First-principles data

Compound	Space group	Case	measured	Theory	Remark	Result
rock-salt YAs	Fm-3m	neutral As vacancy, 32-atom cell, Y-rich	-	WC	doubtful: it includes the strain energy of another functional's geometry	E_form 0.2 eV
silicon(IV) oxide (SiO2)	P6_322, no. 182	-	a = 5.01 Å (β-tridymite (intermediate)); SiO2 (amorphous, fused silica): density 2.21 g/cm³ (298 K)	DFT (PBE)	-	length of lattice vector a 5.099 angstrom; c 8.680 angstrom; ρ_calc 2.042 g cm⁻³; avg. NN distance r_NN 1.630 angstrom; average distance d_avg from Si to the 4 nearest atoms 1.632 angstrom